Relaxed structures from a DFT study of the aqueous equilibrium [Ba(H2PO4)(H2O)7]⁺ ⇌ [Ba(HPO4)(H2O)7] + H⁺; ligand, in any protonation state: phosphate

They can include metastable forms and fragments. Learned potentials proposed many of the starting structures.

A dissolved species (1 Ba, 17 H, 12 O and 1 P atoms, singlet), relaxed in B3LYP-D4 in a continuum of water:
31
pbc="F F F"
Ba 0.306 0.055 -0.401
O -1.755 -0.745 1.303
P -2.703 0.226 2.018
O -3.794 -0.679 2.845
O -3.571 1.018 1.051
O -1.951 1.08 3.034
O 3.206 0.45 0.033
O 1.205 -1.982 1.317
O 0.401 1.668 1.918
O 2.295 -1.595 -1.712
O -1.759 -1.931 -1.046
O -1.951 1.644 -0.978
O 0.053 0.198 -3.227
O 1.663 2.488 -1.165
H 2.535 2.143 -0.898
H -1.595 -2.884 -1
H 2.458 -1.564 -2.667
H 3.4 -0.337 -0.509
H -1.875 2.607 -1.052
H 2.007 -2.526 1.286
H 0.795 0.052 -3.834
H -0.441 1.478 2.426
H 2.375 -2.533 -1.476
H -3.378 -1.228 3.529
H -2.622 1.483 -0.253
H -0.466 0.906 -3.639
H -1.99 -1.654 -0.119
H 0.586 -2.474 1.878
H 1.122 1.55 2.552
H 3.675 0.314 0.87
H 1.772 2.773 -2.085

A dissolved species (1 Ba, 13 H, 10 O and 1 P atoms, singlet), relaxed in B3LYP-D4 in a continuum of water:
25
pbc="F F F"
Ba 0.397 -0.14 -0.073
O -1.312 1.039 1.904
P -2.778 0.483 1.322
O -2.279 -0.776 0.602
O -3.266 1.556 0.352
O -3.687 0.234 2.499
O 2.758 -1.556 0.38
O 2.048 0.519 -2.245
O -0.359 -2.232 1.75
O 1.866 1.95 1.02
O -1.254 1.719 -1.392
O -0.316 -1.931 -2.082
H -1.356 1.933 2.278
H 2.897 -2.308 0.977
H 3.559 -1.515 -0.165
H 1.805 0.331 -3.165
H 2.503 1.375 -2.28
H -0.333 -3.174 1.527
H -1.256 -1.91 1.475
H 2.799 2.166 0.869
H 1.504 2.712 1.499
H -2.065 1.765 -0.805
H -0.985 2.637 -1.541
H 0.281 -2.489 -2.603
H -1.171 -2.389 -2.104

A dissolved species (1 Ba, 15 H, 11 O and 1 P atoms, singlet), relaxed in B3LYP-D4 in a continuum of water:
28
pbc="F F F"
Ba 0.757 0.299 -0.34
O -1.69 -1.011 0.489
P -2.692 -0.295 1.412
O -3.976 -1.295 1.596
O -3.293 0.936 0.756
O -2.09 -0.054 2.79
O 3.267 0.834 0.753
O 0.598 -2.275 0.945
O 0.368 0.895 2.36
O 2.539 -1.047 -2.027
O -1.295 2.19 -0.495
O -1.184 -0.893 -2.108
O 1.536 2.185 -2.24
H 2.392 2.211 -2.695
H 3.065 -1.812 -1.744
H 4.127 0.816 0.305
H -2.11 1.792 -0.072
H 0.687 -3.125 0.49
H -1.628 -1.075 -1.239
H -0.531 0.545 2.628
H 2.332 -1.22 -2.959
H -3.743 -2.123 2.045
H -1.587 2.535 -1.352
H -1.078 -1.756 -2.535
H -0.369 -2.054 0.914
H 0.985 0.573 3.034
H 3.454 1.155 1.648
H 1.158 3.07 -2.362

A dissolved species (1 Ba, 13 H, 10 O and 1 P atoms, singlet), relaxed in B3LYP-D4 in a continuum of water:
25
pbc="F F F"
Ba 0.42 -0.152 -0.073
O -1.295 1.016 1.908
P -2.759 0.475 1.311
O -2.266 -0.789 0.596
O -3.225 1.553 0.336
O -3.684 0.237 2.478
O 2.802 -1.551 0.327
O 2.066 0.504 -2.239
O -0.347 -2.272 1.702
O 1.785 1.985 1.065
O -1.204 1.729 -1.395
O -0.371 -1.99 -2.02
H -1.333 1.913 2.275
H 2.949 -2.218 1.015
H 3.69 -1.251 0.075
H 2.634 -0.126 -2.709
H 1.829 1.169 -2.905
H -0.331 -3.21 1.462
H -1.244 -1.939 1.441
H 2.689 2.289 0.889
H 1.464 2.546 1.787
H -2.018 1.765 -0.81
H -0.926 2.649 -1.513
H -0.038 -2.027 -2.93
H -1.287 -2.305 -2.075

A dissolved species with 12 outer waters (1 Ba, 41 H, 24 O and 1 P atoms, singlet), relaxed in B3LYP-D4 in a continuum of water:
67
pbc="F F F"
Ba 0.451 0.271 -0.712
O -1.571 -0.171 1.222
P -2.406 0.943 1.89
O -3.524 0.232 2.809
O -3.206 1.746 0.872
O -1.516 1.813 2.78
O 3.392 0.317 -0.091
O 1.395 -1.978 0.9
O 0.705 2.276 1.285
O 2.45 -1.405 -2.034
O -1.005 -1.962 -1.792
O -1.585 2.221 -1.223
O 0.361 0.775 -3.523
O 2.337 2.355 -1.584
H 3.031 1.856 -1.109
H -0.432 -2.748 -1.655
H 2.593 -1.18 -2.977
H 3.426 -0.458 -0.687
H -1.136 3.081 -1.062
H 2.33 -1.877 1.137
H 1.181 0.458 -3.955
H -0.089 2.176 1.873
H 2.147 -2.333 -1.998
H -3.185 -0.48 3.418
H -2.225 2.121 -0.466
H -0.352 0.229 -3.918
H -1.812 -2.088 -1.225
H 0.899 -1.977 1.757
H 1.475 2.168 1.892
H 3.736 0.021 0.78
H 2.611 2.349 -2.513
O 2.586 1.782 3.242
H 3.165 1.027 3.007
H 1.849 1.386 3.762
O -2.631 -1.739 4.431
H -3.14 -2.552 4.292
H -1.763 -1.895 3.987
O -4.608 0.25 -0.971
H -4.153 0.796 -0.282
H -4.2 0.552 -1.815
O -3.113 -1.949 -0.11
H -2.558 -1.369 0.473
H -3.737 -1.295 -0.506
O -0.269 -1.661 3.015
H -0.788 -1.139 2.338
H 0.087 -0.951 3.596
O 0.312 0.693 4.38
H -0.418 1.122 3.846
H 0.055 0.789 5.309
O -1.738 -0.925 -4.158
H -1.5 -1.465 -3.36
H -1.876 -1.546 -4.888
O 4.211 -0.399 2.464
H 5.154 -0.361 2.688
H 3.898 -1.241 2.831
O 2.732 -0.345 -4.59
H 3.523 0.198 -4.733
H 2.637 -0.873 -5.398
O 1.054 -3.72 -1.178
H 1.132 -4.674 -1.03
H 1.184 -3.288 -0.3
O -0.023 4.379 -0.33
H 0.356 3.715 0.297
H 0.693 4.56 -0.957
O -3.24 1.238 -3.217
H -2.759 0.477 -3.608
H -2.588 1.67 -2.619

A dissolved species with 12 outer waters (1 Ba, 39 H, 23 O and 1 P atoms, singlet), relaxed in B3LYP-D4 in a continuum of water:
64
pbc="F F F"
Ba 0.945 1.017 0.037
O -1.299 -0.196 0.827
P -2.277 0.281 1.9
O -3.496 -0.803 1.951
O -2.95 1.595 1.529
O -1.619 0.299 3.281
O 3.21 2.352 1.019
O 1.882 -1.116 1.66
O 0.639 1.716 2.793
O 2.875 -0.306 -1.625
O -1.081 3.01 0.082
O -0.635 0.357 -2.329
O 1.681 2.708 -2.243
H 1.968 2.132 -2.969
H 3.652 0.189 -1.923
H 3.775 2.72 0.306
H -1.843 2.567 0.534
H 2.254 -1.848 1.12
H -1.468 -0.162 -2.248
H -0.155 1.21 3.109
H 2.413 -0.613 -2.445
H -3.163 -1.733 2.07
H -1.348 3.151 -0.847
H -0.049 -0.192 -2.898
H 1.194 -1.505 2.257
H 1.369 1.44 3.365
H 3.74 1.709 1.538
H 0.816 3.066 -2.545
O -4.934 -0.678 -0.427
H -5.611 -1.371 -0.418
H -4.48 -0.752 0.445
O -1.359 -2.555 -0.359
H -1.976 -2.331 -1.089
H -1.269 -1.675 0.109
O -0.092 -1.971 3.376
H -0.734 -2.594 2.981
H -0.611 -1.126 3.42
O 4.15 3.621 -1.265
H 4.813 3.209 -1.839
H 3.287 3.411 -1.686
O -2.326 -3.264 2.067
H -2.04 -3.224 1.119
H -2.819 -4.092 2.172
O 4.056 0.267 2.654
H 3.302 -0.306 2.37
H 4.852 -0.252 2.465
O 0.806 -3.39 -1.829
H 1.603 -3.283 -1.265
H 0.052 -3.09 -1.263
O 1.205 -1.327 -3.502
H 1.37 -1.598 -4.417
H 1.034 -2.16 -2.979
O -1.034 3.016 -2.763
H -1.52 3.297 -3.552
H -1.01 2.027 -2.786
O 3.032 -2.698 -0.287
H 3.179 -1.859 -0.788
H 3.891 -3.142 -0.24
O -2.943 -1.216 -2.205
H -3.326 -1.475 -3.056
H -3.712 -1.004 -1.613
O -3.104 3.532 3.401
H -3.7 4.195 3.023
H -3.059 2.813 2.716
